First-principles data

Within r²SCAN, TaAsO4 [Pna21] is found to have a D_calc of 6.66 g/cc, an energy above the convex hull of competing phases of 31 meV atom⁻¹ and a cohesive energy per atom of 5.96 eV/atom.